{"formula": "amorphous Ga-Zn oxide (Ga:Zn = 2:1)", "case": "Zn atom (bonded to 4 O; 2.98 Å from the defect) at interstitial H (charge -1; as H on metal; nearest metals Ga at 1.6 Å, Zn at 1.8 Å, Zn at 3.0 Å, Ga at 3.4 Å and Ga at 3.4 Å)", "xc": "DFT-r2SCAN", "remark": "such values missed their lab check; a learned potential made the glass; usually not the lowest form at this charge", "⁶⁷Zn C_Q [MHz]": 19.2, "electric field gradient asymmetry parameter": 0.80}